{"compound": "P2PdS6", "space_group": "C2", "system": "sheet, number of layers: 1", "method": "rVV10", "electron affinity χ [eV]": 5.6}